1. Na3VTe4 [I-43m]: evGW@r²SCAN calculated band gap 1.5 eV
2. Rb3RhH6 [Fm-3m]: HSE06 hybrid DFT volume 17 Å³/atom
3. C13H17I2N5O2Pt [P-1]: DFT-LDA (remark: doubtful: it includes the strain energy of another functional's geometry) energy of formation -0.3 eV/atom
4. In2Fe2STe3 [P3m1]: rev-vdW-DF2 density of states within about 0.2 eV of the Fermi level 0.743 states/eV per atom, spin polarisation near the Fermi level -35.79 %, largest spin moment on one atom 1.573 μB